First-principles data

When V₂SrO₆ (space group C2/m) (+2.4% (010) biaxial strain) is calculated with DFT-PBEsol, the static dielectric constant ε0 is 20.
When PtRbO₆Br (space group P312) is calculated with DFT-r2SCAN, the static dielectric constant ε0 is 8.